Simulation summary

[HSE06 on r2SCAN+rVV10 geometries] Ca:Hf0.25Zr0.75O2 in the antipolar Pbca phase, 3.12 cation% Ca, with compensating V_O on 1.56% of O sites, stress-free, one quasi-random Zr24Hf7CaO63 cell (remark: not checked against measurements): energy relative to the polar Pca21 phase = -7.9 meV per formula unit
[r2SCAN] antipolar orthorhombic (Pbca) Hf0.5Zr0.5O2 with Cr on 18.8% of the cation sites and compensating vacancies on 4.69% of the O sites, stress-free, one quasi-random Hf13Zr13Cr6O61 cell (remark: not checked against measurements): energy relative to the polar Pca21 phase = 21.5 meV per formula unit
[r2SCAN+rVV10] P42/nmc tetragonal ZrO2 containing 6.25% calcium and 6.25% molybdenum on the metal sites, stress-free, one quasi-random Zr28Ca2Mo2O64 cell (remark: this method missed its lab check): energy relative to the polar Pca21 phase = -20.7 meV per formula unit
[PBEsol] tetragonal (P42/nmc) ZrO2:Y,H with Y at a cation-site fraction of 6.25% and H at an anion-site fraction of 3.12%, stress-free, one quasi-random Zr30Y2O62H2 cell (remark: the same calculation in r2SCAN+rVV10 missed its lab check): energy relative to the polar Pca21 phase = 16.8 meV per formula unit